a 5-atom In cluster on Ir(111), lowest form found, unreacted with the surface by RPBE (remark: the same calculation in r2SCAN+rVV10 missed its lab check) -> binding energy per atom against isolated adatoms (positive if bound) -0.02 eV, binding energy per atom against free atoms (positive if bound) 2.80 eV, energy to split into adsorbed clusters of 3 and 2 atoms -0.06 eV
zinc-blende SiGe, vanadium interstitial, an ordered alloy, charge +2, spin 3/2, about Td symmetry, nucleus: Si with 4 Ge at 2.40 Å, 6.07 Å from the atom with the most spin, mean of 12 alike by PBEsol on HSE06 geometries (remark: the isotropic part lacks core polarization) -> isotropic ²⁹Si hyperfine coupling a -1.43 MHz, axial ²⁹Si hyperfine coupling b (A∥ = a + 2b) -0.33 MHz